When the chlorine-fluorine complex with each atom occupying its own ruthenium vacancy in an off-centre position in hexagonal ruthenium (Ru) (P6_3/mmc) (96-atom supercell, d(Cl–F) = 2.42 Å, site separation 2.65 Å, no common host neighbours, Cl coordinated by 4 Ru, F by 2 Ru) is calculated with PBEsol on rescaled r2SCAN geometries (remark: the same calculation in r2SCAN missed its lab check on indium's pairs in Cu and Ag; may include binding to the vacancies beside the guests), the binding energy (positive if they attract) is 1.389 eV.